DFT results

1. bixbyite In2O3, vacancy–C complex (V_{O}–C_{O}), charge +1, spin 1/2, about C1 symmetry, nucleus: In with 5 O at 2.18 to 2.26 Å and 1 C at 2.21 Å, 2.21 Å from the atom with the most spin: PBEsol on HSE06 geometries (remark: this charge is never the stable one; the isotropic part lacks core polarization) isotropic ¹¹⁵In hyperfine coupling a -55.6 MHz, axial ¹¹⁵In hyperfine coupling b (A∥ = a + 2b) 7.90 MHz
2. zinc-blende InP, P vacancy (V_{P}), charge +2, spin 1/2, about C3v symmetry, nucleus: In with 4 P at 2.55 to 2.59 Å, 3.99 Å from the atom with the most spin, mean of 3 alike: hybrid DFT (HSE06) (remark: this charge is never the stable one; the isotropic part lacks core polarization) isotropic ¹¹⁵In hyperfine coupling a 18.1 MHz, axial ¹¹⁵In hyperfine coupling b (A∥ = a + 2b) 2.01 MHz
3. ZnGaInO4 (P2/m), Zn antisite on the Ga site (Zn_{Ga}), Ga and Zn ordered in rows, charge +1, spin 1, about Cs symmetry, nucleus: In with 6 O at 2.15 to 2.23 Å, 4.66 Å from the atom with the most spin: r²SCAN on HSE06 geometries (remark: a mean over unlike nuclei or directions; the isotropic part lacks core polarization) isotropic ¹¹⁵In hyperfine coupling a -34.7 MHz, axial ¹¹⁵In hyperfine coupling b (A∥ = a + 2b) 0.45 MHz